Calculated properties

| formula | case | method | remark | result |
|---|---|---|---|---|
| amorphous In-Ga-Zn-O (In:Ga:Zn = 3:1:1) | O atom (bonded to 2 In and 2 Ga; 3.09 Å from the defect) at an O vacancy holding one H (charge +1; as H on metal; the missing O was bonded to 3 In; nearest metals In at 2.0 Å, In at 2.1 Å, In at 2.3 Å, Zn at 2.8 Å and Ga at 3.3 Å) | r2SCAN | such values missed their lab check; a learned potential made the glass; includes a lasting rearrangement of the glass | ¹⁷O C_Q -1.82 MHz; quadrupolar asymmetry parameter ηQ 0.80 |
| amorphous In-Ga-Zn-O (In:Ga:Zn = 2:1:2) | O atom (bonded to 1 In, 2 Ga and 1 Zn; 2.68 Å from the defect) at interstitial H (charge -1; as H on metal; nearest metals Zn at 1.7 Å, Zn at 1.8 Å, In at 3.0 Å, Ga at 3.0 Å and In at 3.2 Å) | HSE06 on r2SCAN geometries | such values missed their lab check; a learned potential made the glass; usually not the lowest form at this charge | ¹⁷O C_Q -2.25 MHz |
| amorphous In-Ga oxide (In:Ga = 3:1) | O atom (bonded to 3 In and 1 Ga; 3.09 Å from the defect) at interstitial H (charge +1; as a hydroxyl; nearest metals Ga at 2.4 Å, In at 2.6 Å, In at 2.7 Å, In at 2.8 Å and In at 3.1 Å) | r2SCAN | such values missed their lab check; a learned potential made the glass | ¹⁷O C_Q -1.83 MHz; quadrupolar asymmetry parameter ηQ 0.73 |
| a-In-Ga-O (cation ratio In:Ga = 1:5) | O atom (bonded to 1 In and 3 Ga; 2.77 Å from the defect) at an O vacancy with two H 3.9 and 4.1 Å away (charge 0; as two H on metals; the missing O was bonded to 3 Ga; the metals nearest to the vacant site are Ga at 2.1 Å, Ga at 2.1 Å, Ga at 2.8 Å, Ga at 2.9 Å and Ga at 2.9 Å) | LAK on r2SCAN geometries | such values missed their lab check; a learned potential made the glass; includes a lasting rearrangement of the glass | ¹⁷O C_Q 2.81 MHz |
| a-In-Ga-O (cation ratio In:Ga = 2:1) | O atom (neighbours Ga at 1.90 Å (which has 4 O), In at 2.06 Å (4 O), In at 2.16 Å (5 O); 2.0 Å from the defect) at an O vacancy holding one H (charge -1; as H on metal; the missing O was bonded to 3 In and 1 Ga; nearest metals In at 1.9 Å, Ga at 2.1 Å, In at 2.1 Å, In at 2.6 Å and In at 3.3 Å) | r2SCAN | such values missed their lab check; a learned potential made the glass; the structure isn't a minimum in HSE06; it may ionize in a larger cell; metals trap two of the electrons, and in HSE06 such forms are almost never as stable as charge +1; the sign means little, as η is near 1 | ¹⁷O C_Q -5.02 MHz; quadrupolar asymmetry parameter ηQ 0.90 |
| a-Ga-Zn-O (cation ratio Ga:Zn = 1:5) | O atom (bonded to 4 Zn at 1.80 to 2.25 Å), no defects, quench #3 | r2SCAN | such values missed their lab check; a learned potential made the glass; the sign means little, as η is near 1 | ¹⁷O C_Q 2.56 MHz; quadrupolar asymmetry parameter ηQ 0.91 |
| a-Ga-Zn-O (cation ratio Ga:Zn = 1:1) | O atom (bonded to 2 Ga and 1 Zn; 2.67 Å from the defect) at an O vacancy (charge 0; the missing O was bonded to 1 Ga and 3 Zn; nearest metals Zn at 1.5 Å, Zn at 1.6 Å, Zn at 1.9 Å, Ga at 1.9 Å and Zn at 3.7 Å) | r2SCAN | such values missed their lab check; a learned potential made the glass | ¹⁷O C_Q 4.91 MHz; quadrupolar asymmetry parameter ηQ 0.22 |
| amorphous In-Zn oxide (In:Zn = 1:2) | O atom (bonded to 2 In and 2 Zn; 3.08 Å from the defect) at interstitial H (charge -1; as H on metal; nearest metals Zn at 1.6 Å, Zn at 1.7 Å, In at 2.8 Å, Zn at 2.8 Å and Zn at 3.3 Å) | LAK on r2SCAN geometries | such values missed their lab check; a learned potential made the glass; usually not the lowest form at this charge | ¹⁷O C_Q 2.92 MHz |
| a-In-Zn-O (cation ratio In:Zn = 1:1) | O atom (bonded to 2 In and 2 Zn; 3.18 Å from the defect) at an O vacancy holding one H (charge -1; as H on metal; the missing O was bonded to 1 In and 2 Zn; nearest metals Zn at 1.7 Å, In at 1.9 Å, Zn at 2.0 Å, Zn at 3.1 Å and Zn at 3.4 Å) | LAK on r2SCAN geometries | such values missed their lab check; a learned potential made the glass; it may ionize in a larger cell; metals trap two of the electrons, and in HSE06 such forms are almost never as stable as charge +1 | ¹⁷O C_Q 2.39 MHz |
| a-In-Ga-O (cation ratio In:Ga = 1:1) | O atom (bonded to 3 Ga; 2.60 Å from the defect) at interstitial H (charge -1; as a hydroxyl; nearest metals In at 2.4 Å, Ga at 2.4 Å, Ga at 2.5 Å, Ga at 2.8 Å and Ga at 3.1 Å) | HSE06 on r2SCAN geometries | such values missed their lab check; a learned potential made the glass; it may ionize in a larger cell; metals trap two of the electrons, and in HSE06 such forms are almost never as stable as charge +1 | ¹⁷O C_Q 6.22 MHz |
| amorphous In-Ga-Zn-O (In:Ga:Zn = 3:2:1) | O atom (bonded to 1 In, 1 Ga and 2 Zn; 2.73 Å from the defect) at an O vacancy with one H 2.9 Å away (charge -1; as H on metal; the missing O was bonded to 1 In, 1 Ga and 2 Zn; the metals nearest to the vacant site are Ga at 1.7 Å, In at 1.9 Å, Zn at 2.2 Å, Zn at 2.3 Å and In at 3.6 Å) | r2SCAN | such values missed their lab check; a learned potential made the glass; it may ionize in a larger cell; metals trap two of the electrons, and in HSE06 such forms are almost never as stable as charge +1 | ¹⁷O C_Q -3.10 MHz; quadrupolar asymmetry parameter ηQ 0.45 |
| amorphous In-Ga-Zn oxide (In:Ga:Zn = 1:3:6) | O atom (bonded to 1 In, 1 Ga and 1 Zn; 2.99 Å from the defect) at an O vacancy holding two H (charge 0; as two H on metals; the missing O was bonded to 1 Ga and 3 Zn; nearest metals Ga at 1.6 Å, Zn at 2.1 Å, Zn at 2.2 Å, Zn at 2.7 Å and Zn at 3.4 Å) | LAK on r2SCAN geometries | such values missed their lab check; a learned potential made the glass | ¹⁷O C_Q 4.48 MHz |
| amorphous In-Ga-Zn-O (In:Ga:Zn = 10:1:1) | O atom (bonded to 2 In, 1 Ga and 1 Zn; to 1 In, 1 Ga and 1 Zn without the defect; 2.48 Å from the defect) at interstitial H (charge -1; as H on metal; nearest metals Zn at 1.9 Å, Ga at 2.0 Å, In at 2.1 Å, In at 3.1 Å and In at 3.1 Å) | r2SCAN | such values missed their lab check; a learned potential made the glass; usually not the lowest form at this charge | ¹⁷O C_Q -4.26 MHz; quadrupolar asymmetry parameter ηQ 0.21 |
| amorphous In-Ga-Zn oxide (In:Ga:Zn = 2:1:1) | O atom (bonded to 2 In, 1 Ga and 1 Zn; 2.78 Å from the defect) at an O vacancy (charge +2; the missing O was bonded to 1 In and 2 Ga; nearest metals Ga at 1.7 Å, Ga at 2.2 Å, In at 2.3 Å, Zn at 3.1 Å and In at 3.3 Å) | HSE06 on r2SCAN geometries | such values missed their lab check; a learned potential made the glass; includes a lasting rearrangement of the glass | ¹⁷O C_Q 2.36 MHz |
| a-In-Zn-O (cation ratio In:Zn = 2:1) | O atom (bonded to 3 In; 3.66 Å from the defect) at interstitial H (charge +1; as a hydroxyl; nearest metals In at 2.7 Å, In at 2.8 Å, Zn at 2.8 Å, In at 2.9 Å and In at 3.1 Å) | r2SCAN | such values missed their lab check; a learned potential made the glass | ¹⁷O C_Q 4.06 MHz; quadrupolar asymmetry parameter ηQ 0.45 |
| amorphous In-Ga-Zn oxide (In:Ga:Zn = 5:1:6) | O atom (neighbours In at 2.06 Å (which has 6 O), In at 2.08 Å (5 O), In at 2.14 Å (6 O); 3.62 Å from the defect) at an O vacancy (charge 0; the missing O was bonded to 4 Zn; nearest metals Zn at 1.5 Å, Zn at 1.6 Å, Zn at 1.7 Å, Zn at 2.9 Å and Zn at 3.2 Å) | HSE06 on r2SCAN geometries | such values missed their lab check; a learned potential made the glass | ¹⁷O C_Q 4.45 MHz; quadrupolar asymmetry parameter ηQ 0.45 |